Formula & Symmetry & Case & Theory & Surface energy σ [J m-2] \\
\hline
HfZr$_2$Mn$_8$Al & Cm, monoclinic & (010) slab & r²SCAN & 1.8 \\
RbBePO$_4$ (rubidium beryllium phosphate) & Pna2$_1$, orthorhombic & (010) slab & r²SCAN & 0.6 \\
Ni$_2$HfSb & P6$_3$/mmc, hexagonal & (11$\bar{2}$0) slab, no spin & r²SCAN+rVV10 & 2.0 \\
RbCuTe$_2$ & P4/nmm, tetragonal & (100) slab & r²SCAN+rVV10 & 0.4 \\